Calculated properties

a-In-Ga-O (cation ratio In:Ga = 3:1), O atom (bonded to 2 In and 1 Ga at 1.91 to 2.12 Å), defect-free, quenched sample 6
functional: r2SCAN
remark: such values missed their lab check; a learned potential made the glass
C_Q(¹⁷O): 4.81 MHz
EFG asymmetry parameter η: 0.20

amorphous Ga-Zn oxide (Ga:Zn = 5:1), O atom (neighbours Ga at 1.83 Å (which has 4 O), Ga at 1.88 Å (4 O), Ga at 1.90 Å (4 O); 3.55 Å from the defect) at an O vacancy with one H 3.9 Å away (charge +1; as H on metal; the missing O was bonded to 3 Ga; the metals nearest to the vacant site are Ga at 1.8 Å, Ga at 2.1 Å, Ga at 2.4 Å, Ga at 2.9 Å and Ga at 3.2 Å)
functional: r2SCAN ΔSCF
remark: not checked against measurements; a learned potential made the glass; without the cell's charged background, about 0.2 eV higher per unit of positive charge
EB(O 1s) − ⟨EB(O 1s, defect-free film)⟩: 0.66 eV

(100)-oriented TiO2/ZrO2 superlattice in the rutile structure, 7 and 1 cation planes in turn, stress-free, space group P2/m, the ideal rutile cell's axes
functional: LDA
remark: the same calculation in r2SCAN+rVV10 missed its lab check; the rutile cell can't hold a distortion that may lower it; functionals disagree on whether it's polar; undoped rutile TiO2 comes out much too soft
a-axis soft-mode frequency: 126 cm-1
soft-mode frequency ωs in the b direction: 126 cm-1
frequency of the soft mode polarized along c: 48 cm-1
relative weight of the soft mode in the phonon part of the permittivity (E ∥ a): 0.22
soft-mode dielectric strength normalised to the sum over all polar phonons (E ∥ b): 0.56
soft-mode fraction of the ionic dielectric constant along c: 0.12

fluorinated monoclinic ZrO2(-111), with 18.0 F per nm², reaction ZrBr2* + 2 F* → Zr vacancy + ZrF2Br2(g) at a top Zr atom (originally bonded to 6 F; already out on the surface, 6.4 Å from its lattice site), in a rebuilt form of the surface, 1.33 nm² cell
functional: ωB97M-V//r2SCAN+rVV10
remark: not checked against measurements; the surface has many rebuilt forms, and lower ones may exist; the surface is metastable, as it has a lower form
desorption energy (E_des) of the etch product: 2.65 eV

TiSi2 (Cmcm), Cr diffusing by the vacancy mechanism, on Ti's site, paired with a vacancy of Ti, axes a < c < b
functional: optB86b-vdW on r2SCAN geometries
remark: not checked against measurements; an upper bound; activation energies built on it missed their lab check
migration barrier Em (∥ [001]): 4.56 eV
upper-bound migration barrier for diffusion in the (010) plane: 5.06 eV
upper-bound activation energy for migration in three dimensions: 6.17 eV
highest saddle-point energy for solute jumps, relative to the most stable solute–vacancy pair: 3.29 eV

(111) face of TiN with a full O adlayer, one-third H-capped, occupying the positions of the missing next N layer, surface Ti atom (bonded to 3 O and 3 N, and to C of the adsorbate; 0.9 Å below the adsorbate-free surface's top heavy atom) beside intact adsorbed CF2, coverage 1.08 per nm²
functional: r2SCAN+rVV10
remark: an idealized termination; at best metastable, as a reacted form is lower
smallest bonded Ti–O distance: 1.98 Å
longest Ti–O bond length: 2.18 Å
smallest bonded Ti–N distance: 2.12 Å
longest Ti–N bond length: 2.19 Å
length of the Ti-C bond to the adsorbed species: 2.12 Å

freestanding (001)-oriented ZrO2 thin film 6 cation layers thick, cut from the ferroelectric orthorhombic Pca2_1 phase, polar axis c, 1×2 cell, with 2 × (OH⁻ added on the positive face and H⁺ added on the negative face), doped with 1 Be for Zr and 1 O vacancy per 53 Å² cell, dopants in the outermost cation layer at the polarization's negative face
functional: r2SCAN+rVV10
remark: not checked against measurements
mean effective coordination number (ECoN) of Be: 2.9
avg. bond length (Be): 1.539 Å
mean Be Bader charge: 1.72 e
distance from the O vacancy to the nearest Be atom: 2.23 Å
average bond vector change in regions remote from the dopants: 0.01 Å

interstitial O near the interface of SiO2 on Si0.5Ge0.5(001) strained to Si, 0.9 Å into the Si0.5Ge0.5 from interface 2, bonded to 2 Si at charge 0, bonded to 2 Si at charge -2
functional: HSE06
remark: one site in one model; shallow levels aren't counted; the defect moves or rebonds away from this site
stable charge state for EF from EV to EC in Si0.5Ge0.5: 0.00 e

(001)Si/HfO2 structure, O atom (bonded to 3 Hf at 2.00 to 2.17 Å; 2.4 Å from the defect's centre; 7.1 Å into the amorphous HfO2 from the other interface) at an O vacancy (charge 0; 6.6 Å into the amorphous HfO2 from the interface) in a stack
functional: HSE06 ΔSCF
remark: atoms' shifts narrowly missed their lab check; one small model of the interface
defect-induced shift in the O 1s binding energy of the same atom: 0.48 eV

hydrogenated amorphous silicon carbonitride (a-SiCN:H, 21 at.% H, Si46N32C26H28 cell), reaction Si-H + H2 → Si-H + H2 of one molecule with one Si-H bond, at one 1.46 Å bond picked as typical, with the attacked Si bonded to 1 H and 3 N, and the leaving H to 1 Si
functional: PBE0-D3(BJ) on r2SCAN+rVV10 geometries
remark: barely checked against measurements; the glass is a bond-switching model; other bonds change too; this glass's gap and easiest reactions may be those of defects; probably about 0.2 eV too low, to judge by coupled cluster on molecules
E(TS) − E(free molecule) − E(empty glass): 2.45 eV
reaction barrier measured from the molecule's most stable state beside the bond: 2.41 eV

a-In-Ga-O (cation ratio In:Ga = 1:1), O atom (neighbours Ga at 1.79 Å (which has 4 O), In at 2.11 Å (5 O), In at 2.12 Å (6 O)), defect-free, quenched sample 5, 1 eV broadening, energy scale calibrated to ZnO's measured peak
functional: r2SCAN with a full core hole
remark: not checked against measurements; a learned potential made the glass
maximum cross-section σ_max of the 1st of 3 O K-edge absorption peaks: 1.09 Mb
O K-edge XANES peak height (absolute cross section, 2nd of 3 peaks): 0.71 Mb
O K-edge XANES peak cross-section (peak 3 of 3): 0.55 Mb

monoclinic ZrO2 (P2_1/c), La_Zr–La_Zr pair, charge -1, spin 1/2, about C1 symmetry, nucleus: La with 7 O at 2.21 to 2.54 Å, part of the defect, 2.54 Å from the atom with the most spin
functional: PBEsol on HSE06 geometries
remark: this charge is never the stable one; the isotropic part lacks core polarization
A_iso(¹³⁹La): 15.4 MHz
b(¹³⁹La) (A∥ = a_iso + 2b): 17.1 MHz